Task: estimate the r²SCAN+rVV10 result for a free-standing (010) film of 2 cation layers cut from polar orthorhombic (Pmn21) HfO2 (indexed on a 3.4 × 5.1 × 3.8 Å cell, bare) (remark: not checked against measurements).
Answer: average net cation charge from Bader analysis in cation layer 1 from the surface, mean of both surfaces 2.59 e

Task: estimate the r²SCAN+rVV10 result for a free-standing (001) film of 8 cation layers cut from tetragonal (P42/nmc) Hf0.5Zr0.5O2 (indexed on a 3.6 × 3.6 × 5.2 Å cell, Hf and Zr in alternate planes, with 2 × (O replaced by 2 F) on each face per 26 Å² cell) (remark: not checked against measurements; the film left that phase as it relaxed, and what it became depends on the search).
Answer: average net cation charge from Bader analysis in cation layer 1 from the surface, mean of both surfaces 2.79 e, average net cation charge from Bader analysis in cation layer 2 from the surface, mean of both surfaces 2.67 e, average net cation charge from Bader analysis in cation layer 3 from the surface, mean of both surfaces 2.69 e and average net cation charge from Bader analysis in cation layer 4 from the surface, mean of both surfaces 2.68 e